Simulation summary

Calculations on K2Mn2O3(SeO3)2 [No. 160] with r²SCAN+U yield a formation enthalpy of -1.55 eV atom⁻¹.
Calculations on Bi2CuMnO6 [No. 1] with DFT-r2SCAN yield a formation enthalpy of -1.37 eV atom⁻¹.
With DFT-PBE, we obtain for Lu4O3(PO4)2 [P1] a formation enthalpy of -2.97 eV atom⁻¹.
Calculations on Sr3Pb3Fe2O12 [No. 146] with r²SCAN+U yield a formation enthalpy of -1.88 eV atom⁻¹.
Calculations on Rb2B11C [No. 99] with DFT-r2SCAN yield a formation enthalpy of -0.05 eV atom⁻¹.
With DFT-r2SCAN, we obtain for ScPdCuGa [No. 216] a formation enthalpy of -0.62 eV atom⁻¹.
With DFT-PBE, we obtain for BPO4 [No. 9] a formation enthalpy of -2.27 eV atom⁻¹.
Calculations on CuBS2 [No. 14] with DFT-r2SCAN yield a formation enthalpy of -0.31 eV atom⁻¹.
Calculations on LiNiZn2 [No. 225] with DFT-r2SCAN yield a formation enthalpy of -0.23 eV atom⁻¹.
With DFT-r2SCAN, we obtain for Rh4IrB4 [No. 194] a formation enthalpy of -0.37 eV atom⁻¹.
With DFT-r2SCAN, we obtain for ordered K0.5Li0.5F [No. 92] a formation enthalpy of -3.00 eV atom⁻¹.
Calculations on TcCo3P2 [No. 31] with r²SCAN+rVV10 yield a formation enthalpy of -0.49 eV atom⁻¹.
Calculations on Ba2VO(AsO4)2 [No. 4] with r²SCAN+U yield a formation enthalpy of -2.41 eV atom⁻¹.
Calculations on BeGaReO6 [No. 4] with r²SCAN+rVV10 yield a formation enthalpy of -2.05 eV atom⁻¹.
Calculations on Zr2Al [No. 139] with DFT-PBE yield a formation enthalpy of -0.28 eV atom⁻¹.
Calculations on Gd4Cd2As5 [No. 164] with DFT-r2SCAN yield a formation enthalpy of -1.26 eV atom⁻¹.
With DFT-r2SCAN, we obtain for NbMo3O8 [No. 1] a formation enthalpy of -2.27 eV atom⁻¹.
With DFT-r2SCAN, we obtain for Li2Zr2As3 [No. 166] (no spin) a formation enthalpy of -1.11 eV atom⁻¹.
Calculations on L12 TiPt3 [No. 221] with DFT-PBE yield a formation enthalpy of -0.86 eV atom⁻¹.
Calculations on La4Cu3MoO12 [No. 229] with DFT-r2SCAN yield a formation enthalpy of -2.40 eV atom⁻¹.
With r²SCAN+rVV10, we obtain for K2GeSe3 [P-1] a formation enthalpy of -1.01 eV atom⁻¹.
Calculations on CuVF6 [P21/c] with r²SCAN+U+rVV10 yield a formation enthalpy of -2.52 eV atom⁻¹.
Calculations on CaThAl4 [P6/mmm] with DFT-r2SCAN yield a formation enthalpy of -0.36 eV atom⁻¹.
With DFT-PBE, we obtain for PbPtS [No. 198] a formation enthalpy of -0.34 eV atom⁻¹.
Calculations on Co2TiCl7 [P2/c] with r²SCAN+U+rVV10 yield a formation enthalpy of -1.36 eV atom⁻¹.
Calculations on LiAgTe2F10 [P2/c] with r²SCAN+D4 yield a formation enthalpy of -2.25 eV atom⁻¹.
With DFT-r2SCAN, we obtain for CaV4O5 [No. 87] a formation enthalpy of -2.39 eV atom⁻¹.
Calculations on Sc2Rh5BeB2 [No. 127] with DFT-r2SCAN yield a formation enthalpy of -0.88 eV atom⁻¹.
With DFT-r2SCAN, we obtain for Tl2MgZnF6 [No. 123] a formation enthalpy of -2.71 eV atom⁻¹.
With DFT-r2SCAN, we obtain for Ti2Re [No. 139] a formation enthalpy of -0.32 eV atom⁻¹.
With DFT-PBE, we obtain for RbBrCl4 [No. 140] a formation enthalpy of -0.70 eV atom⁻¹.
With DFT-r2SCAN, we obtain for Sc3Hg4C [P21/m] a formation enthalpy of -0.39 eV atom⁻¹.